Computed values

Task: estimate the PBE0-D3(BJ)/SMD//B3LYP-D4 result for the reaction in which HF2⁻, accompanied by NH4⁺, splits the Si–N bond of the silicon nitride model fragment Si(NHSiH3)(NH2)2-NH2 in an aqueous medium (3 extra explicit H2O, [preassociated etchant] = 1 M, associative mechanism) (remark: this method missed its lab check; ωB97M-V's Si-N barriers are far below those from measured etch rates).
Answer: ΔG‡ at 25 °C (maximum rise in G from the reactants or any prior minimum) 30.5 kJ mol⁻¹ and log10(k_Eyring/s⁻¹) per bond at 25 °C with 1 mol/L pre-associated etchant 7.5

Q: What does LC-ωPBE-D3(BJ)/SMD//B3LYP-D4 give for the aqueous cleavage of the Si-O bond of SiH2(SiH3)-OH (a cluster model of silicon) by water (helped by H3PO4) (3 further explicit waters, etchant at 1 mol/L, associative path) (remark: this method missed its lab check)?
A: The ΔG‡ at 25 °C (maximum rise in G from the reactants or any prior minimum) is 58.9 kJ mol⁻¹ and the log10 k (Eyring, per bond, k in s⁻¹, 25 °C, 1 M etchant) is 2.5.

Task: estimate the LC-ωPBE-D3(BJ)/SMD//B3LYP-D4 result for Si-C bond cleavage of the Si(OH)3-CH2F cluster by molecular HF in aqueous solution (pristine or plasma-exposed low-k film model) (3 added explicit waters, c(etchant) = 1 mol/L, associative path instead of the lowest path located) (remark: this method missed its lab check).
Answer: ΔG‡ at 25 °C (maximum rise in G from the reactants or any prior minimum) 157.9 kJ mol⁻¹

Task: estimate the ωB97M-V/SMD//B3LYP-D4 result for water-induced Si–F bond scission in the Si(SiH3)3–F cluster model of post-halogen-etch Si in aqueous media (+4 explicit H2O, pure H2O, associative) (remark: this method missed its lab check).
Answer: ΔG‡ at 25 °C (maximum rise in G from the reactants or any prior minimum) 73.9 kJ mol⁻¹ and per-bond log10 TST rate (rate in s⁻¹) in water alone at T = 25 °C -0.2